Simulation summary

We ran HSE06 on the V_In-Mg_In complex in bixbyite indium sesquioxide (charge 0, spin 1, on the In site with 6 O at a mean 2.18 Å and the In site with 6 O at a mean 2.19 Å, about C1 symmetry, nucleus: O with 3 In at 2.06 to 2.15 Å, 3.61 Å from the atom with the most spin) and found that its oxygen-17 hyperfine interaction tensor eigenvalue closest to zero is -0.06 MHz, its ¹⁷O A-tensor eigenvalue of intermediate magnitude is -0.24 MHz, its ¹⁷O principal hyperfine coupling constant (largest in magnitude) is -7.48 MHz and its core correction A1c to the ¹⁷O Fermi-contact hyperfine coupling is 1.90 MHz.
When As substituting for Al at an intrinsic stacking fault (ISF) on (111) in aluminium [No. 225] is calculated with r2SCAN (VASP), the relaxation volume at a bulk-like site far from the fault plane is 3.1 Å^3.
We ran r2SCAN on the Mg_Hf-C_O complex in hafnium zirconate [No. 7] (polar orthorhombic phase, Hf and Zr in alternate (001) planes, charge +2, on the O site with 2 Hf at 2.04 to 2.13 Å and 1 Zr at 2.17 Å, atom: O with 1 C at 1.30 Å, 1 Mg at 2.12 Å, 1 Zr at 2.38 Å and 1 Hf at 2.89 Å, 1.3 Å from the defect) and found that its ground-state partial charge on oxygen from Bader analysis is -1.31 e and its change in O Bader charge relative to the perfect crystal is 0.01 e.
We ran r2SCAN+rVV10 on the etch step (*O)(*Si)(*SiH)SiH + H2O2(g) → (*O)(*SiH)SiH(OH) + *Si(OH) (H2O2 breaking the Si-Si back bond; O inserted in one of its back bonds) on Si(100)-(2×1):H with one H on each dimer atom (1.18 nm² cell) (remark: not checked against measurements) and found that its reaction energy from the separated reactants to the product is -5.05 eV.
When Sb_Sn defect in a free-standing 1T-SnSe₂ monolayer is calculated with HSE06 (remark: not checked against measurements), the E_f (q = 0) vs. solid Sb and α-Sn is 0.93 eV.
When the etch step (*O)3Si(CH3) + HF(g) + HF(g) → (*O)3SiF + CH4(g) + HF(g) (HF replacing CH3, with a second HF as the proton's relay) on amorphous SiO₂ functionalized with Si-CH₃ at 4.1 groups per nm² (at the Si that starts bonded to O at 1.62, O at 1.64, O at 1.67 and C at 1.85 Å, whose 1.85 Å bond breaks, 1.45 nm² cell) is calculated with HSE06-D3(BJ)//r2SCAN+rVV10 with a ωB97M-V cluster correction (remark: r2SCAN+rVV10 missed its lab check on barriers; may include the release of crowding strain; one patch of a glass that a learned potential made; one site of one small amorphous model), the energy barrier from the adsorbed reactants to the transition state is 2.48 eV, the ΔE‡ measured from the separated reactants is 1.65 eV and the reverse barrier height measured from the adsorbed product state is 3.67 eV.
When a Zn atom (bonded to 4 O; 3.97 Å from the defect) at an O vacancy (charge +2; the missing O was bonded to 1 In, 1 Ga and 2 Zn; nearest metals Ga at 2.4 Å, In at 2.5 Å, Zn at 2.5 Å, Zn at 2.8 Å and Ga at 3.2 Å) in low-density amorphous InGaZnO₄ (5.53 g/cm³) is calculated with r2SCAN (remark: such values missed their lab check; a learned potential made the glass; the sign means little, as η is near 1), the C_Q(⁶⁷Zn) is 16.2 MHz and the quadrupolar asymmetry parameter ηQ is 0.91.
When the reaction Mo(NMe2)4 → Mo(NMe2)3* + NMe2* (with further changes of bonds; Mo(NMe2)4 = tetrakis(dimethylamido)molybdenum) on hydroxylated monoclinic ZrO₂(1̄11) with 4.5 bridging OH nm⁻² (1.33 nm² cell) is calculated with HSE06-D3(BJ)//r2SCAN+rVV10 (remark: r2SCAN+rVV10 missed its lab check on barriers; a lower path may exist; includes a rearrangement of the surface; its electronic state is in doubt), the Ea from the adsorbed state is 1.40 eV.
We ran r2SCAN on vacant O site near the boundary between non-crystalline Al₂O₃ and non-crystalline SiO₂ (2.6 Å into the amorphous Al2O3 from interface 1, at a site bonded to 3 Al) (remark: one site in one model; a nearby site is lower; a lower state of another sort isn't counted; not converged with the cell's size; a lower structure may be missing; the same calculation in HSE06 missed its lab check) and found that its U_eff = E(q+1) + E(q−1) − 2E(q) at q = +1 is 1.19 eV.
We ran harmonic transition-state theory on rev-vdW-DF2 on Hf(NH₂)(ads) → Hf(NH)(ads) + H(ads) on HfN(100) with mixed Hf/N termination (remark: this method missed its lab check on barriers; the program warned about an electronic state; the barrier may be too low, as DFT didn't follow the whole path) and found that its log10 of the rate constant of the forward reaction in s⁻¹ at 200 °C is 6.0, its log10 of the rate constant of the forward reaction in s⁻¹ at 300 °C is 7.2, its log10 of the rate constant of the forward reaction in s⁻¹ at 400 °C is 8.1 and its log10 of the site-normalized backward rate constant in s⁻¹ at unit coverages, 300 °C is 1.1.
When gaseous SiCl3(NHEt) is calculated with PBE0-D3(BJ), the dipole moment μ is 2.70 D, the energy of the highest occupied molecular orbital is -7.61 eV, the calculated frontier orbital energy gap is 7.20 eV, the zero point energy is 233.4 kJ mol⁻¹, the S°(298 K) is 420 J/(mol K) and the harmonic frequency of the strongest IR band is 586 1/cm.
When cerium-doped Hf₀.₅Zr₀.₅O₂, antipolar orthorhombic phase (Pbca), dopant concentration 6.25% of cation sites (clamped to the polar phase's (111) plane at 0% biaxial strain, in its own lowest orientation, one quasi-random Hf15Zr15Ce2O64 cell) is calculated with PBEsol (remark: not checked against measurements), the ΔE vs. polar Pca21 film is -9.3 meV per formula unit.
When wurtzite Ga0.75Sc0.25N with In on 16.7% of the cation sites (stress-free, one quasi-random Ga28Sc12In8N48 cell, single domain) is calculated with r2SCAN+rVV10 (remark: not checked against measurements), the elastic tensor component C11 is 278 GPa, the elastic tensor component C12 is 136 GPa, the elastic tensor component C13 is 118 GPa, the elastic tensor component C33 is 248 GPa and the elastic tensor component C44 is 72 GPa.
We ran ωB97X-D3(BJ) on an intermediate minimum on the potential energy surface for the gas-phase ligand exchange AlCl₃ + BH₃ → AlHCl₂ + BH₂Cl (singlet, with both the old and the new bonds) and found that its aluminum–chlorine distance for the bond that the reaction cleaves is 2.18 Å, its Al-Cl Mayer bond order (bond broken by the reaction) is 0.81, its boron–hydrogen distance for the bond that the reaction cleaves is 1.28 Å, its B-H Mayer bond order (bond broken by the reaction) is 0.55, its r(Al–H) for the bond made in the reaction is 1.73 Å and its Al-H Mayer bond order (bond formed by the reaction) is 0.41.
When the reaction AcOH → OAc* + H* (by O-H scission; AcOH = acetic acid) on OH-terminated amorphous Ta₂O₅ (4.7 OH nm⁻²) (1.27 nm² cell, gas at 10 Pa) is calculated with transition-state theory on HSE06-D3(BJ)//r2SCAN+rVV10 (remark: r2SCAN+rVV10 missed its lab check on sticking probabilities; one patch of a glass that a learned potential made; the slab has a lower form; with estimated vibrations), the decadic logarithm of the rate coefficient in s⁻¹ for reaction out of the adsorbed state at 250 °C is 8.4.
We ran RPBE//rev-vdW-DF2 on Al(CH₃CH(CH₂)CH₃)3Cl* → Al(CH₃CH(CH₂)CH₃)3* + Cl* on the Al/Rh-terminated RhAl(110) surface (remark: this method puts whole depositions too far uphill) and found that its reaction energy for separately adsorbed reactants and products is 0.00 eV.
When the bcc Mo(110) / 4 atomic planes of bcc Ta(110) / hcp Ru(0001) junction (listed from the bottom up, matched at 5:5:6 surface cells, strained by up to 2.6%, each crystal's close-packed rows turned from the last one's by 0° then 19°) is calculated with PBEsol + Landauer transport (remark: the same calculation in r2SCAN missed its lab check on sharp joins of pure metals; an idealized interface), the RA product is 1.70 fΩ m², the electron reflection coefficient R (mean), bottom Mo side incidence is 64.2 %, the electron reflection coefficient R (mean), top Ru side incidence is 75.8 % and the areal Landauer conductance is 0.4118 ×10¹⁵ S/m².
We ran RPBE on O at the Σ7 (0001) twist boundary in hexagonal close-packed Ru (one solute atom per 1.33 nm²) (remark: the same calculation in r2SCAN missed its lab check) and found that its E_seg,min (from a bulk Ru interstitial site, negative if bound) is -1.15 eV.
We ran DD-r2SCAN on the V_O defect in ferroelectric orthorhombic hafnium dioxide (in its lowest form at each charge) (remark: its two charges lie on unlike sites or axes; not checked against measurements) and found that its (+/0) defect level above the top of the valence band is 4.35 eV, its dε(+1/0)/dP, referenced to the VBM is -6 meV/GPa and its pressure coefficient of the (+1/0) transition level relative to the conduction band, as depth below the CBM is 17 meV/GPa.
When the gas-phase reaction BF3 + NH3 → BF2(NH2) + HF is calculated with PBE0-D3(BJ) (remark: not checked against measurements; the barrier from the reactants' complex may be much higher), the enthalpy of activation, ΔH‡, at T = 298 K for a single step, with separated reactants as the zero of enthalpy is 50.4 kJ mol⁻¹ and the single-step activation entropy from isolated reactants at T = 298 K, p = 1 bar is -145 J/(mol K).
We ran rev-vdW-DF2 on c-[CCCH₂CH₂CHCHCH₂CH]* + O* → c-[CCCH₂CHCHCHCH₂CH]* + OH* on Rh(211) (remark: this method missed its lab check) and found that its activation energy relative to the separately adsorbed reactants is 1.49 eV.
We ran HSE06 on r2SCAN+rVV10 geometries on monoclinic (P21/c) ZrO2 with Sn on 3.12% of the cation sites and uncompensated vacancies on 3.12% of the O sites (stress-free, one quasi-random Zr31SnO62 cell) (remark: not checked against measurements) and found that its energy difference from the polar Pca2_1 phase, E − E(Pca2_1) is -65.3 meV per formula unit.
We ran PBEsol + transition-state theory with r2SCAN vibrations on hafnium monosilicide [No. 62] (0.2 at.% excess Si) (remark: the same calculation in r2SCAN missed its lab check on diffusion in compounds; a lower path may exist) and found that its local Arrhenius slope −kB ∂ln D/∂(1/T) at 300 °C for net-transport, non-tracer D of whole formula units along b is 4.50 eV, its log10 Db of whole formula units (Db in cm²/s, net transport along b, not tracer) at 100 °C is -60.9, its log10 Db of whole formula units (Db in cm²/s, net transport along b, not tracer) at 300 °C is -40.6 and its log10 Db of whole formula units (Db in cm²/s, net transport along b, not tracer) at 400 °C is -34.6.
We ran r2SCAN+rVV10 on the reaction N-H* + SiHCl3 → N-SiCl3* + H2 on amorphous Si₃N₄ with 4.3×10¹⁴ cm⁻² NH₂ and 4.3×10¹⁴ cm⁻² NH (1.16 nm² cell) (remark: this method missed its lab check on barriers; includes a surface proton's move; its edge-sharing tetrahedra may be unusually reactive; one patch of a glass that a learned potential made; other bonds change too; the slab has a lower form) and found that its Ea from the adsorbed state is 0.93 eV.
When Pd₈Al₂₁ [No. 88] is calculated with RPBE//rev-vdW-DF2 (remark: not checked against measurements; counts from a falsely ferromagnetic state of an element), the Gibbs energy of formation, harmonic approximation, 200 °C is -0.526 eV/atom, the Gibbs energy of formation, harmonic approximation, 300 °C is -0.524 eV/atom and the Gibbs energy of formation, harmonic approximation, 400 °C is -0.523 eV/atom.
When dissociative ionization of gaseous WOBr into WO + Br⁺ + 2 e⁻ by electron impact is calculated with ωB97M-V//ωB97X-D3(BJ) (remark: not checked against measurements; a ground state's spin is unsure), the 0 K thermochemical limit for the reaction is 15.41 eV.
When the reaction SiOCH(CH2N(CH3)2)(CH3)* → dmap* + Si* on Ni/Si-terminated NiSi(010) (axes b < a < c) (dmap: 1-dimethylamino-2-propoxide) is calculated with r2SCAN+rVV10//rev-vdW-DF2 (remark: not checked against measurements), the reaction energy for separately adsorbed reactants and products is -0.41 eV.
We ran ωB97M-V/SMD//B3LYP-D4 on the breaking of the Si–N bond by an aqueous OH⁻ ion in a Si(OSiH₃)₂(NH₂)-NHSiH₃ cluster representing silicon oxynitride (3 further explicit waters, etchant at 1 mol/L, associative path) (remark: this method missed its lab check; the change with temperature is unreliable; probably overstates the barrier, as another protonated group would leave first; ωB97M-V's Si-N barriers are far below those from measured etch rates) and found that its ΔG‡ at 80 °C (maximum rise in G from the reactants or any prior on- or off-path minimum) is 60.1 kJ mol⁻¹ and its log10 of the pseudo-first-order Eyring rate constant per bond in s⁻¹ at 80 °C and 1 mol/L etchant is 4.0.
We ran LC-ωPBE-D3(BJ)/SMD//B3LYP-D4 on the process Si(OH)₂(CH₃)₂ + HF → SiF(OH)(CH₃)₂ + H₂O in the aqueous phase (undissociated molecules at 1 mol/L in pure water, no explicit solvent) (remark: checked against only a few measurements; the continuum hydrates HF too weakly) and found that its reaction Gibbs energy ΔrG at 25 °C is -41.8 kJ mol⁻¹.
We ran PBEsol + non-self-consistent spin-orbit coupling on rescaled r2SCAN geometries on a freestanding 0.22 nm (110) film of molybdenum [No. 229] (1 atomic layer, 300 K, current along [001]) (remark: not checked against measurements; the relaxation wasn't fully converged; functionals differ widely on its moments) and found that its ballistic conductance per unit width is 10.9 G₀/nm, its ballistic conductance per unit cross-sectional area is 3.82 ×10¹⁵ S/m², its ballistic G/A as a fraction of the bulk value is 2.95 and its σ/σ_bulk (same constant τ) is 2.31.
We ran LAK with a full core hole on r2SCAN geometries on an O atom (neighbours Ga at 1.78 Å (which has 3 O), Zn at 1.96 Å (4 O), Zn at 2.02 Å (4 O); 3.41 Å from the defect) at an O vacancy (charge +2; the missing O was bonded to 1 In, 1 Ga and 2 Zn; nearest metals Zn at 2.4 Å, In at 2.5 Å, Zn at 2.7 Å, Zn at 2.9 Å and Ga at 3.0 Å) in amorphous InGaZnO_x (In/Ga/Zn molar ratio 1/1/2) (remark: such values missed their lab check; a learned potential made the glass; includes a lasting rearrangement of the glass) and found that its O K-edge XAS onset shift vs. the same atom in the defect-free structure is -1.12 eV and its O K-edge XANES centroid shift (same atom, with defect minus without) is -0.13 eV.
When gaseous Mn(iPr-amd) (name: (N,N'-diisopropylacetamidinato)manganese) is calculated with ωB97X-D3(BJ), the Hirshfeld charge on Mn is 0.19 e, the Hirshfeld charge on the N,N'-diisopropylacetamidinato ligand is -0.19 e, the Hirshfeld Nα − Nβ for the Mn atom is 5.72 and the Hirshfeld spin population on the N,N'-diisopropylacetamidinato ligand is 0.28.